First-principles data

At the r2SCAN+U level, O6 Ru2 W1 (space group P42/mnm) shows a density of 8.27 g/cm³, an energy above competing phases of 52 meV/atom and a states at Fermi level of 0.07 per eV per atom.